{"compound": "ULiN2(001) surface", "space_group": "I4_1/amd", "system": "13.8 Å thick layer", "method": "mBEEF", "remark": "doubtful: it includes the strain energy of another functional's geometry", "surface energy [J/m²]": 0.69}